Simulation summary

crystal & case & functional & remark & nuclear quadrupole coupling constant C_Q of ¹⁷O [MHz] \\
\hline
low-density amorphous InGaZnO₄ (5.53 g/cm³) & O atom (bonded to 1 In, 1 Ga and 2 Zn; 2.86 Å from the defect) at interstitial H (charge +1; as a hydroxyl; nearest metals Zn at 2.4 Å, Ga at 2.5 Å, Ga at 2.5 Å, In at 2.6 Å and In at 3.0 Å) & HSE06 on r²SCAN geometries & such values missed their lab check; a learned potential made the glass & -3.46 \\